As6 Be1 Si3 Zn2 (Pna2_1) by DD-RSH-CAM with spin-orbit coupling → calculated E_g^dir − E_g (DD-RSH-CAM) 0.18 eV
As3 La1 O9 (C222_1) by derived from HSE06, and from the study of self-trapping (r2SCAN, with the carrier's self-interaction removed), with any spin-orbit correction → calculated separation of the self-trapped hole level from the CBM (any SOC correction included in the gap) 2.43 eV
Pb2UO5 (C2/c), (001) surface, against: water by HSE06, as a correction to r2SCAN+rVV10 → HSE06 ionisation potential (IP) 6.03 eV, electron affinity (EA) from the HSE06 hybrid functional 2.81 eV
Cr1 Gd1 Sc22 Se24 Te12 (Pm) by HSE06 → calculated band gap 1.20 eV
Zn4SeS3 (P3m1), start: r²SCAN by G0W0@r2SCAN → minimum direct G0W0 band gap (r2SCAN starting point) 3.20 eV, E_g,dir − E_g (G0W0 on r2SCAN) 0.00 eV
half-Heusler LiGaSn (F-43m), (310) surface by r2SCAN → surface energy per unit area 0.70 J/m²
Ni2 Pt4 Sc1 Ti1 (I4/mmm) by r2SCAN → highest magnetic moment on any atom 0.30 μB, magnetisation μ_0M 0.05 T, absolute DOS spin polarization at E_F 71 %, energy gain of the FM state over the most stable alternative spin configuration 8 meV per magnetic atom
NiAs-type PtBi, (20-21) slab by r2SCAN+rVV10 → surface energy per unit area 1.02 J/m²
Bi3SbTe6 (P21/m) by HSE06 → calculated minimum vertical gap between the valence and conduction bands 1.00 eV
Cr2 La3 O12 Ru2 Sr1 (P1), (1-12) slab by r2SCAN → surface energy per unit area 1.46 J/m²
ordered In0.5Al0.5N (Cm) by r2SCAN+rVV10 → calculated band gap 1.92 eV [lab value: In0.5Al0.5N (alloy, wurtzite, P63mc): optical gap 2.56 eV (film, sputtered on sapphire, degenerate n-type 10^20-10^21 cm-3, Burstein-Moss shifted)]
Al1 N6 Sc5 (C2/m) by r2SCAN → crystal density 4.26 g/cm^3, energy above the convex hull of competing phases 103 meV atom⁻¹, E_coh per atom 6.36 eV/atom
Co1 O4 Ta1 (I4_1md) by r2SCAN → compression modulus 247 GPa
ScFe (Pm-3m) by r2SCAN → highest magnetic moment on any atom 2.69 μB, magnetisation μ_0M 0.51 T, absolute DOS spin polarization at E_F 64 %
orthorhombic Bi2Se3 by r2SCAN → magnetic moment 0.00 Bohr magnetons per atom
B2 C4 Cs1 N1 (Amm2) by r2SCAN → volume 14.8 A^3/atom